DFT results

CrP2 [C2/m], (001) surface, ending in P over Cr
functional: r²SCAN
outer atoms move out from slab middle (P): -0.14 Å

Hf3TiN4 [Pm-3m], (110) surface, ending in half a plane of Hf2N2 over HfTiN2
functional: r²SCAN
outer atoms move out from slab middle (Hf): -0.21 Å
outer atoms move out from slab middle (N): -0.10 Å